Simulation summary

compound; symmetry; theory; average Bader charge of Ba [e]; average Bader charge of Sr [e]; average Bader charge of U [e]; average Bader charge of O [e]
Ba2 O6 Sr1 U1; Fm-3m; r²SCAN; 1.62; 1.58; 2.93; -1.29